First-principles data

| compound | space group | method | result |
|---|---|---|---|
| ordered Mg0.25Zn0.75S | C2/m | HSE06 | crystallographic density Dx 4.338 g/cm³; mean NN distance 2.514 Å; unit cell dimension a 11.99 Å; cell parameter along the b axis 3.619 Å; c lattice constant 6.253 Å; conventional-cell β 100.2 ° |
| BaCu2Ga2 | I4/mmm | r2SCAN | crystallographic density Dx 6.361 g/cm³; mean NN distance 2.675 Å; unit cell dimension a 4.307 Å; c lattice constant 11.37 Å; average distance from the Cu site to its 5 nearest neighbors 2.629 Å |